Simulation summary

r2SCAN on r2SCAN+rVV10 geometries gives intact adsorbed hexafluorobutadiene on bare (110) face of GaAs (surface coverage 0.74 nm⁻²) a shift of the vacuum level by the adsorbate (relative to the adsorbate-free surface) of 0.51 eV.

r2SCAN meta-GGA predicts that NiAl3 [Pnma] (cementite-type structure, axes c < a < b, in tension along [010], other stresses relaxed) (remark: past the first instability in r2SCAN) has a volume change (at 12.5% tensile strain) of 4.6 %, a volume change (at 13.5% tensile strain) of 4.6 %, a volume change (at 15% tensile strain) of 4.3 % and a volume change (at 17.5% tensile strain) of 2.2 %.

RPBE-D3//r2SCAN+rVV10 gives pyridine adsorbed on fluorinated wurtzite ZnO(0001), with 5.6 bridging F per nm² (coverage 0.92 per nm², intact) (remark: not checked against measurements; the slab has an unscreened polarization field; a bond of the surface opens) an adsorption energy (negative if bound) of -1.38 eV.

r2SCAN+rVV10//rev-vdW-DF2 predicts that CH$_3$CH$_2$OH(ads) → CH$_3$CH$_2$O(ads) + H(ads) on Ru(0001) with 1.3 nm⁻² of preadsorbed 2,3-dimethylbutadiene (1.59 nm² cell, dmbd: 2,3-dimethylbutadiene) (remark: the same calculation in rev-vdW-DF2 missed its lab check on clean surfaces' barriers; any barrier to entering the layer is left out) has an energy of the transition state relative to the gas-phase reactant of -0.18 eV.

LC-ωPBE-D3(BJ)/SMD//B3LYP-D4 gives the wet-etch step in which HF in water breaks the Zr-O bond of the ZrO$_2$ cluster model Zr(OH)F$_2$-OZr(OH)$_3$ (3 extra explicit H2O, [etchant] = 1 M, incoming ligand coordinates to the metal first) (remark: this method missed its lab check; includes the metal's uptake of water; the metal may hold too few waters; forms with a further bridge, which can be much lower, were left out) a Gibbs energy of the product complex relative to the separated reactants (25 °C) of -103.1 kJ/mol.

RPBE predicts that one adsorbed N atom on the bare (110) surface of RuO$_2$ (remark: the same calculation in r2SCAN+rVV10 missed its lab check on barriers; the adatom is metastable, as it's lower once it enters or rearranges the surface; the slab's magnetism may be an artefact) has a hopping diffusion barrier in the easiest direction of 1.444 eV and a hopping diffusion barrier in the second easiest direction of 1.643 eV.

harmonic transition-state theory on r2SCAN+rVV10//rev-vdW-DF2 gives Cl transfer from adsorbed Al(acac)Cl to the Al/Ru-terminated RuAl(110) surface to leave adsorbed Al(acac) (acac: acetylacetonate) (remark: the same calculation in rev-vdW-DF2 missed its lab check on barriers; the slab's lower magnetic state isn't used) a log10 of the forward rate constant in s⁻¹ (200 °C) of 7.1, a log10 of the forward rate constant in s⁻¹ (300 °C) of 8.6, a log10 of the forward rate constant in s⁻¹ (400 °C) of 9.6 and a log10 of the backward rate constant in s⁻¹ (300 °C, per site at unit coverages) of 12.5.

LC-ωPBE-D3(BJ)/SMD//B3LYP-D4 predicts that the wet-etch step in which HF in water breaks the Ge-O bond of the GeO$_2$ cluster model Ge(OH)$_3$-OGe(OH)$_3$ (with 1 more explicit water and 1 M etchant, adduct-forming associative path) (remark: this method missed its lab check; in ωB97M-V/SMD it lies below a neighboring minimum, so is no barrier from that side) has a Gibbs energy of the second transition state relative to the separated reactants (H transfer, 25 °C) of 19.8 kJ/mol.

DFT (PBEsol) predicts that the band of the Si-O stretch of OH bonded to Hf and Si (mixed with the Si-O stretch of OH bonded to Ga and Si; one mode per cell) at the reacting site after the step Ga-O-H* + HfCl4 → Ga-O-HfCl3* + HCl (earlier: GaMe3 binds at O-H and loses Me as CH4, then H2O replaces the grafted group's Me with OH, releasing CH4 (twice)) on α-cristobalite SiO$_2$(101) surface with 4.9 single silanol groups per nm² (lateral cell size 1.6 nm²) (remark: not checked against measurements; another conformer than in r2SCAN+rVV10; the product may have lower forms; rough, from few k-points) has an infrared intensity (per cell, summed over both in-plane directions) of 24 km/mol.

r2SCAN on HSE06 geometries predicts that Ti at the Hf position neighboring a Hf vacancy in hafnium(IV) silicate [I4$_1$/amd, tetragonal] (charge -1, spin 1/2, about C1 symmetry, nucleus: O with 1 Si at 1.58 Å and 1 Hf at 2.00 Å, 2.9 Å from the atom with the most spin) (remark: this charge is never the stable one) has a quadrupole coupling eQVzz/h of ¹⁷O of -3.44 MHz and a net spin on the atom (in its Voronoi cell) of 0.052 electrons.

r2SCAN with semicore states gives an O atom (bonded to 2 In and 1 Ga at 1.84 to 2.15 Å) in amorphous In-Ga-Zn oxide (In:Ga:Zn = 1:1:2) (defect-free, quenched sample 8) (remark: such values missed their lab check; a learned potential made the glass) a quadrupole coupling C_Q of ¹⁷O of 4.45 MHz.

HSE06 on r2SCAN geometries predicts that an In atom (bonded to 5 O; 3.81 Å from the defect) at interstitial H (charge -1; as a hydroxyl; nearest metals Zn at 2.3 Å, Zn at 2.4 Å, Zn at 2.5 Å, Zn at 2.5 Å and Zn at 2.5 Å) in amorphous oxide of In and Zn in the atomic ratio 1:3 (remark: such values missed their lab check, which had only other elements; a learned potential made the glass; it may ionize in a larger cell; metals trap two of the electrons, and in HSE06 such forms are almost never as stable as charge +1) has a quadrupole coupling C_Q of ¹¹⁵In of 180 MHz.